Calculated properties

transition-state theory on rev-vdW-DF2//r2SCAN+rVV10 predicts that the etch step (*Si)2(*SiH)SiH + HCl(g) → (*Si)2SiHCl + *SiH2 (HCl breaking the Si-Si dimer bond; doped with P; P in place of a subsurface Si, two bonds from the site) on dimerized Si(100)-(2×1) with one terminal Si-H bond per dimer atom (1.18 nm² slab model) (remark: r2SCAN+rVV10 missed its lab check on barriers; a state is metallic, and so sensitive to the k-mesh; for very heavy doping, and the dopant's effect is uncertain by about 0.1 eV) has a log10 of the rate of crossing the barrier in s⁻¹ (from the gas at 1 Torr, per free site, 25 °C) of -11.5, a log10 of the rate of crossing the barrier in s⁻¹ (from the gas at 1 Torr, per free site, 250 °C) of -4.9, a log10 of the rate of crossing the barrier in s⁻¹ (from the gas at 1 Torr, per free site, 600 °C) of -1.2 and a log10 of the rate constant of crossing the barrier in s⁻¹ (from the adsorbed state, 25 °C) of -4.9.